At the DFT (r2SCAN) level, $\mathrm{Si_{P}}$ (site 2 of 2) in triclinic Al$_{3}$NPAs [P1] (1 out of 8) (remark: doubtful) shows a substitution energy of 2.48 eV. According to DFT-PBEsol, $\mathrm{Ge_{Si}}$ (site 2 of 3) in orthorhombic Ca$_{2}$Pt$_{3}$PdSi$_{4}$ [C222] (1 out of 12) has a substitution energy of 0.48 eV. At the hybrid DFT (HSE06) level, $\mathrm{Ta_{Zr}}$ in hexagonal HfZr$_{2}$B$_{6}$ [P6/mmm] (1 out of 12) shows a substitution energy of 0.96 eV. According to SevenNet-l3i5 (machine-learned potential), the Ca(Nd) defect in NdNi2P2 [I4/mmm] (1-in-5 replacement) has a substitution energy of 0.65 eV. At the DFT-PBEsol level, $\mathrm{Al_{Si}}$ in tetragonal LaW$_{2}$Si$_{2}$C [P4/mmm] (1 out of 8) shows a substitution energy of 0.70 eV. According to PET-OMat-S (machine-learned potential), $\mathrm{Si_{Ga}}$ in cubic Cr$_{6}$GaAs [Pm$\bar{3}$] (1 out of 4) has a substitution energy of -1.31 eV. At the hybrid DFT (HSE06) level, $\mathrm{Si_{As}}$ in orthorhombic Ba$_{2}$As [Pnma] (1 out of 8) shows a substitution energy of 1.69 eV. According to SCAN+rVV10, $\mathrm{Ga_{Sn}}$ (6-fold site) in orthorhombic CaSn$_{2}$O$_{4}$ [Imma] (1 out of 8) (remark: doubtful: it includes the strain energy of another functional's geometry) has a substitution energy of 0.09 eV. At the DFT (r2SCAN) level, $\mathrm{Ba_{Sr}}$ in rhombohedral SrMgNiGa [R3m] (1 out of 8) shows a substitution energy of 0.19 eV. According to vdW-DF-cx, Mn substituting for Cu in Cu2CoSnS4 [I-42m] (1 in 8) (remark: doubtful: it includes the strain energy of another functional's geometry) has a substitution energy of -0.06 eV. At the hybrid DFT (HSE06) level, $\mathrm{Ni_{Pt}}$ in orthorhombic Ca$_{2}$PtAu [Amm2] (1 out of 6) shows a substitution energy of 1.84 eV. According to DFT (r2SCAN), $\mathrm{Sb_{Cu}}$ (site 1 of 2) in orthorhombic SrCu$_{3}$O$_{4}$ [Cmmm] (1 out of 12) (remark: doubtful) has a substitution energy of 0.14 eV. According to DFT-PBEsol, Pb substituting for Bi in HfZrBi [Pnma] (1 in 8) has a substitution energy of 0.45 eV. At the r2SCAN+SOC level, Hf substituting for Ca in CaAg2 [Imma] (1 in 8) (remark: doubtful: it includes the strain energy of another functional's geometry) shows a substitution energy of 2.12 eV. According to hybrid DFT (HSE06), $\mathrm{As_{P}}$ (site 2 of 2) in rhombohedral B$_{2}$PSb [R3m] (1 out of 18) (remark: doubtful: it includes the strain energy of another functional's geometry) has a substitution energy of 0.34 eV. At the hybrid DFT (HSE06) level, Zn substituting for Ag (next to 4 Ag and 8 Al) in Ag3Al5 [P-4m2] (1 in 12) shows a substitution energy of 0.08 eV. At the DFT (LDA) level, $\mathrm{Ga_{Cd}}$ (site 1 of 3) in triclinic Cd$_{3}$In$_{2}$GeO$_{8}$ [P1] (1 out of 6) (remark: doubtful: it includes the strain energy of another functional's geometry) shows a substitution energy of -2.12 eV. According to DFT (r2SCAN), $\mathrm{Fe_{Pt}}$ in monoclinic CsHPtF$_{6}$ [C2] (1 out of 4) has a substitution energy of -3.54 eV. According to SCAN+rVV10, Si substituting for Sn (site 2 of 4) in Sn4GeS4Se6 [P3m1] (1 in 12) (remark: doubtful: it includes the strain energy of another functional's geometry) has a substitution energy of -0.03 eV. At the hybrid DFT (HSE06) level, $\mathrm{Ga_{In}}$ in wolframite InNbO$_{4}$ (1 out of 4) (remark: doubtful: it includes the strain energy of another functional's geometry) shows a substitution energy of -0.19 eV. At the r2SCAN+SOC level, $\mathrm{As_{P}}$ in trigonal Ti$_{4}$CP$_{2}$N [P$\bar{3}$m1] (1 out of 8) shows a substitution energy of 0.57 eV. At the SevenNet-0 (machine-learned potential) level, $\mathrm{Ir_{P}}$ in orthorhombic Ag$_{3}$PS$_{4}$ [Pmn2$_{1}$] (1 out of 4) shows a substitution energy of 1.22 eV. According to hybrid DFT (HSE06), $\mathrm{Cu_{Ru}}$ (next to 4 Al, 6 Ru and 4 Ta) in tetragonal TaRu$_{5}$Al$_{4}$ [P4/mmm] (1 out of 20) has a substitution energy of 1.41 eV. At the r2SCAN+D3(BJ)-ATM level, Ru substituting for Al in rhombohedral LaAlO3 [R-3c] (1 in 8) (remark: doubtful: the run may have ended in a false, metastable or unconverged electronic or spin state) shows a substitution energy of 7.00 eV. According to DFT (LDA), $\mathrm{In_{Nb}}$ in ilmenite LiNbO$_{3}$ (1 out of 8) (remark: doubtful: it includes the strain energy of another functional's geometry) has a substitution energy of 9.88 eV. At the DFT (r2SCAN) level, $\mathrm{Pt_{In}}$ in hexagonal YInO$_{3}$ [P6$_{3}$cm] (1 out of 6) shows a substitution energy of 4.49 eV. At the PET-OMat-S (machine-learned potential) level, $\mathrm{Cr_{V}}$ (next to 4 Se and 2 Te) in monoclinic Mo$_{2}$V$_{2}$Se$_{7}$Te [Cm] (1 out of 4) (remark: doubtful: it includes the strain energy of another functional's geometry) shows a substitution energy of 0.48 eV. At the DFT-PBEsol level, $\mathrm{Si_{As}}$ (site 2 of 3) in orthorhombic Ga$_{6}$As$_{5}$Sb [Pmm2] (1 out of 20) (remark: doubtful) shows a substitution energy of 0.98 eV. At the PET-OMat-S (machine-learned potential) level, $\mathrm{Y_{Zr}}$ in monoclinic Pb$_{2}$ZrTiO$_{6}$ [Cm] (1 out of 4) shows a substitution energy of 1.54 eV. According to HSE06+D3(BJ), $\mathrm{Bi_{Se}}$ in trigonal NbSn$_{4}$S$_{8}$Se$_{2}$ [P$\bar{3}$m1] (1 out of 6) (remark: doubtful: the cells may differ in a second way, such as a distortion that only some of them made, so their differences needn't come from the stated change) has a substitution energy of 1.35 eV. According to DFT-PBEsol, Al substituting for In in wolframite InTaO4 [P2/c] (1 in 8) has a substitution energy of -2.93 eV. According to SevenNet-0+D3(BJ) (machine-learned potential), $\mathrm{S_{P}}$ (site 3 of 4) in orthorhombic Ga$_{2}$Al$_{3}$P$_{4}$Sb [Imm2] (1 out of 12) has a substitution energy of -0.58 eV.